Simulation summary

DD-PBE0 on HSE06 geometries predicts that a substitutional Sr impurity at the Zr site in baddeleyite (zirconium oxide) (charge -1, spin 1/2, about C1 symmetry, nucleus: O with 2 Zr at 2.04 to 2.11 Å, 1 O at 2.09 Å and 1 Sr at 2.38 Å, with the most spin) (remark: this charge is never the stable one) has an isotropic ¹⁷O hyperfine constant A_iso of -50.2 MHz, a ¹⁷O anisotropic HFCC A_aniso (A∥ = A_iso + 2A_aniso) of -88.8 MHz, a ¹⁷O quadrupole coupling constant of -8.96 MHz and a ∫(ρ↑ − ρ↓) dV over the atom's Voronoi cell of 0.549 electrons.
PBEsol on HSE06 geometries predicts that a substitutional Ca impurity at the Al site complexed with an interstitial Cu atom in alpha-aluminium oxide (R-3c, no. 167) (charge +2, spin 1, about C1 symmetry, nucleus: O with 1 Cu at 1.87 Å, 3 Al at 1.88 to 2.10 Å and 1 Ca at 2.33 Å, 1.87 Å from the atom with the most spin) has an isotropic ¹⁷O hyperfine constant A_iso of -14.2 MHz, a ¹⁷O anisotropic HFCC A_aniso (A∥ = A_iso + 2A_aniso) of -17.1 MHz, a ¹⁷O quadrupole coupling constant of -3.74 MHz and a ∫(ρ↑ − ρ↓) dV over the atom's Voronoi cell of 0.196 electrons.
DD-PBE0 on HSE06 geometries predicts that a substitutional La impurity at the Hf site complexed with a substitutional Mg impurity at the Hf site in HfZrO4 (HZO) (Pc, no. 7) (polar orthorhombic phase, Hf and Zr in alternate (001) planes, charge 0, spin 1/2, about C1 symmetry, nucleus: O with 2 Zr at 2.09 to 2.10 Å, 1 O at 2.15 Å and 1 Hf at 2.58 Å, with the most spin) (remark: a lower, rearranged state exists) has an isotropic ¹⁷O hyperfine constant A_iso of -42.8 MHz, a ¹⁷O anisotropic HFCC A_aniso (A∥ = A_iso + 2A_aniso) of -94.3 MHz, a ¹⁷O quadrupole coupling constant of -9.43 MHz and a ∫(ρ↑ − ρ↓) dV over the atom's Voronoi cell of 0.595 electrons.
DFT-HSE06 gives a substitutional Mg impurity at the Ga site complexed with a substitutional Zn impurity at the Ga site in beta-gallia (C2/m, no. 12) (charge 0, spin 1, on the Ga site with 4 O at a mean 1.84 Å and the Ga site with 6 O at a mean 2.00 Å, about C1 symmetry, nucleus: O with 3 Ga at 1.86 to 2.00 Å, 2.49 Å from the atom with the most spin) (remark: the ground state is unsure) an isotropic ¹⁷O hyperfine constant A_iso of -17.2 MHz, a ¹⁷O anisotropic HFCC A_aniso (A∥ = A_iso + 2A_aniso) of -12.0 MHz, a ¹⁷O quadrupole coupling constant of 3.29 MHz, a η_Q of 0.07, a ∫(ρ↑ − ρ↓) dV over the atom's Voronoi cell of 0.137 electrons and a l = 0 projected spin population in the atom's PAW sphere of 0.005 electrons.
PBEsol on HSE06 geometries predicts that a substitutional Ta impurity at the Hf site in o-hafnium dioxide (Pca21, no. 29) (charge -2, spin 1/2, about C1 symmetry, nucleus: O with 4 Hf at 2.13 to 2.25 Å, 3.67 Å from the atom with the most spin) (remark: this charge is never the stable one; the electron may be partly the host's own) has an isotropic ¹⁷O hyperfine constant A_iso of -4.99 MHz, a ¹⁷O anisotropic HFCC A_aniso (A∥ = A_iso + 2A_aniso) of -1.56 MHz, a ¹⁷O quadrupole coupling constant of -1.50 MHz and a ∫(ρ↑ − ρ↓) dV over the atom's Voronoi cell of 0.024 electrons.
DFT-HSE06 predicts that a substitutional Sc impurity at the Mg site complexed with a vacant Mg site in MgO (magnesia) (charge +2, spin 3/2, about C2v symmetry, nucleus: O with 5 Mg at 2.09 to 2.20 Å, 2.97 Å from the atom with the most spin, mean of 2 alike) has an isotropic ¹⁷O hyperfine constant A_iso of -14.5 MHz, a ¹⁷O anisotropic HFCC A_aniso (A∥ = A_iso + 2A_aniso) of -26.4 MHz, a ¹⁷O quadrupole coupling constant of -9.62 MHz, a η_Q of 0.07, a ∫(ρ↑ − ρ↓) dV over the atom's Voronoi cell of 0.543 electrons and a l = 0 projected spin population in the atom's PAW sphere of 0.010 electrons.
PBEsol on HSE06 geometries predicts that a substitutional S impurity at the O site complexed with a substitutional Sn impurity at the Si site in alpha-quartz silicon dioxide (P3221, no. 154) (charge +1, spin 1/2, about C1 symmetry, nucleus: O with 2 Si at 1.58 to 1.63 Å, 3.01 Å from the atom with the most spin) has an isotropic ¹⁷O hyperfine constant A_iso of -0.92 MHz, a ¹⁷O anisotropic HFCC A_aniso (A∥ = A_iso + 2A_aniso) of -6.82 MHz, a ¹⁷O quadrupole coupling constant of -4.97 MHz and a ∫(ρ↑ − ρ↓) dV over the atom's Voronoi cell of 0.041 electrons.
DD-PBE0 on HSE06 geometries gives a substitutional Al impurity at the Y site complexed with a substitutional N impurity at the O site in cubic yttrium(III) oxide (Ia-3, no. 206) (charge 0, spin 1/2, on the Y site with 6 O at a mean 2.28 Å, about C1 symmetry, nucleus: O with 4 Y at 2.23 to 2.34 Å, 3.14 Å from the atom with the most spin) an isotropic ¹⁷O hyperfine constant A_iso of -6.22 MHz, a ¹⁷O anisotropic HFCC A_aniso (A∥ = A_iso + 2A_aniso) of -3.10 MHz, a ¹⁷O quadrupole coupling constant of 0.79 MHz and a ∫(ρ↑ − ρ↓) dV over the atom's Voronoi cell of 0.018 electrons.